{"compound": "Co6WTa", "space_group": "P4/mmm, no. 123", "system": "-3.6% (001) biaxial strain", "method": "SevenNet-0 (machine-learned potential)", "energy relative to the unstrained structure [meV atom⁻¹]": 28.52, "mean biaxial stress (tension positive) [GPa]": -12.03}
{"compound": "InSe", "system": "sheet, +0.8% uniaxial strain in its plane, at right angles to a shortest lattice vector", "method": "PBE", "energy relative to the unstrained structure [meV atom⁻¹]": 0.322, "σ2D (uniaxial, tensile positive) [N/m]": 0.358}